Calculated properties

Q: What does r2SCAN+rVV10 give for the cobalt(0001)–single-layer titanium trisulfide interface (remark: the sheet didn't stay whole)?
A: The unrelaxed work of separation is 2.413 J/m², the spacing is 1.974 Å, the work function of the contact is 5.057 eV and the change of vacuum level on adding the sheet is -0.083 eV.

Q: What does r2SCAN+rVV10 give for the Ta2Se–single-layer zirconium triselenide interface?
A: The unrelaxed work of separation is 0.424 J/m², the spacing is 3.269 Å, the work function of the contact is 3.753 eV and the change of vacuum level on adding the sheet is 1.406 eV.

Task: estimate the r2SCAN+rVV10 result for the 1T-TaSe2–single-layer indium monoselenide interface.
Answer: unrelaxed work of separation 0.247 J/m², spacing 3.391 Å, work function of the contact 4.835 eV and change of vacuum level on adding the sheet -0.005 eV

Task: estimate the r2SCAN+rVV10 result for the vanadium ditelluride–single-layer WSSe (S side down) interface.
Answer: unrelaxed work of separation 0.286 J/m², spacing 3.537 Å, work function of the contact 4.829 eV and change of vacuum level on adding the sheet -0.648 eV